Computed values

| formula | space group | case | theory | remark | density of states N(E) averaged over approximately EF ± 0.4 eV [states/eV per atom] |
|---|---|---|---|---|---|
| Ti4In9Hg | Pm | close pair | optPBE-vdW | doubtful: the average over energy may be far from the value at the Fermi level itself, and can even change the other way | 0.736 |
| Nb2AgF12 | P-1 | - | DFT-r2SCAN | - | 0.192 |
| Zr2Pt2S3Se5 | Pm | - | rev-vdW-DF2 | - | 0.147 |
| tetragonal Mg5AgSn4 | P4/mmm, tetragonal | neutral magnesium antisite on the tin site (MgSn) (site 1 of 2), calculated in a cell of 40 atoms | DFT-PBEsol | - | 0.431 |
| BaPd2P4 | I4/mmm | - | OFR2 | - | 0.296 |
| C54 TiSi2 | Fddd | Li substituting for Ti, 8.33% Li | r²SCAN+D3(BJ)-ATM | - | 0.358 |
| hexagonal ScZrNi4Al2 | P-6m2, hexagonal | gallium atom occupying an aluminum lattice site (GaAl), dopant: Ga, 25% | mBEEF | - | 0.613 |
| rhombohedral ZrNb4VN6 | R3, rhombohedral | neutral niobium antisite on the zirconium site (Nb_Zr), calculated in a cell of 48 atoms | DFT-HSE06 | - | 0.238 |